First-principles data

| formula | system | theory | remark | result |
|---|---|---|---|---|
| Ti(CH2)(CH3)Cp2 adsorbed on Si-terminated C49-TiSi2(021) (axes a < c < b) | - | rev-vdW-DF2 | - | shortest bond from adsorbate C to surface Si 1.88 Å; shortest bond from adsorbate C to surface Ti 2.50 Å; longest Ti-C bond length within the adsorbate 2.43 Å; longest C-C bond length within the adsorbate 1.43 Å |
| dissociative ionization of gaseous Mn(OH)₂ by electron impact to give Mn(OH) + OH⁺ + 2 e⁻ | - | PBE0-D3(BJ)//ωB97X-D3(BJ) | not checked against measurements | thermochemical threshold energy at 0 K 17.20 eV |
| Sn adatom on a free-standing 1T-ZrS₂ monolayer with a nearest-neighbour S divacancy across the layer, one vacancy in the top and one in the bottom face | - | rev-vdW-DF2 on r2SCAN+rVV10 geometries | the same calculation in r2SCAN+rVV10 missed its lab check; the empty opening is metastable | binding energy (at its deepest site, against the free atom, positive if bound) 2.87 eV; energy relative to an adatom on the pristine sheet (at its deepest site) -0.19 eV |
| solid Co(iPr-amd)2 | C2/c molecular crystal, primitive cell of 2 formula units, disorder represented by an ordered model | rev-vdW-DF2 | - | mean Co-N bond length 1.994 Å; shortest intermolecular C-H contact 2.62 Å; shortest intermolecular H-H contact 2.18 Å; shortest intermolecular N-H contact 2.92 Å |
| underdense amorphous InGaZnO₄ of density 5.24 g/cm³ | Zn atom (bonded to 4 O; 2.81 Å from the defect) at interstitial H (charge -1; as H on metal; nearest metals Ga at 1.6 Å, Zn at 2.4 Å, Zn at 2.4 Å, Zn at 2.8 Å and In at 3.0 Å) | r²SCAN | such values missed their lab check; a learned potential made the glass; usually not the lowest form at this charge | quadrupole coupling C_Q of ⁶⁷Zn 23.2 MHz; field-gradient asymmetry η 0.62 |
| one hydrogen atom introduced into the amorphous Ir₄₅Ta₅₅ structure | single-cell value without ZPE, topmost saddle of the optimal percolation path, neighbors Ta (1.80 Å), Ta (1.80 Å), Ta (1.83 Å) | PBEsol on rescaled r2SCAN geometries | the same calculation in r2SCAN missed its lab check on diffusion barriers; for H in metallic glasses such barriers are mostly above the measured ones; a learned potential made the glass | activation energy of permeation (per atom, from H2 gas) 0.35 eV; activation energy of diffusion 0.88 eV |
| AlN(0001) surface with three F atoms per four surface Al atoms | surface Al atom (bonded to 3 N, and to Cl of the adsorbate; 1.8 Å below the adsorbate-free surface's top heavy atom) beside reacted SiCl4 (split into Cl3Si (on F) and Cl (on Al)), coverage 1.00 × 10¹⁴ cm⁻² | r2SCAN on r2SCAN+rVV10 geometries | the slab has an unscreened polarization field; other products may be lower | Bader charge of Al (ground state) 2.40 e; Bader charge of Al (with the core hole, counting its charge) 2.59 e |
| Si(100)-(2×1):Cl with one Cl on each dimer atom | etch step (*Si)SiCl3 + *Si-Cl → *Si-*Si + SiCl4(g), where the two that stay were already bonded before the step (SiCl4 leaving, with a neighbour's Cl; once the site has reacted with 2 HCl), cell area 1.18 nm² | HSE06-D3(BJ)//r2SCAN+rVV10 with a CCSD(T) cluster correction | r2SCAN+rVV10 missed its lab check on desorption; includes the strain of a crowded layer | reaction energy (to the separated products) 1.16 eV; desorption energy of the gaseous product 0.42 eV |